{"formula": "hexagonal close-packed argon", "case": "at 4 GPa", "xc": "rVV10", "remark": "without LO-TO splitting", "highest optical phonon frequency at Γ [cm-1]": 169}